When the GaAlP₂(101) surface (I4̄2d) (terminated by half a plane of P, with Ga, P and Al beneath, from the bulk band edges) is calculated with HSE06 hybrid DFT, the VBM depth below vacuum is 5.43 eV. We ran HSE06 hybrid DFT on the InGeTaS₅(102) surface (P1̄) (GeS₂-terminated, with S beneath, from the bulk band edges) and found that its VBM depth below vacuum is 6.26 eV. When the Ho₂Cu(SO₄)₂(TeO₃)₂(001) surface (P1̄) (Ho-terminated, with O beneath, from the bulk band edges) is calculated with HSE06 hybrid DFT (remark: 4f levels left out), the VBM depth below vacuum is 8.23 eV. When the (101) surface of VTe4 (P4/mcc) (ending in Te over Te and V, from the bulk band edges) is calculated with r2SCAN+rVV10, the VBM depth below vacuum is 5.01 eV. We ran r2SCAN meta-GGA on the Li₄TaNb₃O₁₂(101̄0) surface (R3) (terminated by 4 O, with Li₄TaNb₃O₄ beneath, from the bulk band edges) and found that its VBM depth below vacuum is 8.35 eV. We ran HSE06 hybrid DFT on the cubic Sc₂O₃(111) surface (terminated by 3 O, with 3 O and 3 O beneath, from the bulk band edges) and found that its VBM depth below vacuum is 7.46 eV. When the Ag₂InBSe₄(110) surface (I4̄) (AgBSe₂-terminated, with Se beneath, from the bulk band edges) is calculated with HSE06 hybrid DFT, the VBM depth below vacuum is 6.09 eV. When the Zn₅TeSe₄(001) surface (I4̄m2) (terminated by half a plane of Zn, with Se, Zn, Se, Zn and Te beneath, from the bulk band edges) is calculated with HSE06 hybrid DFT, the VBM depth below vacuum is 5.65 eV.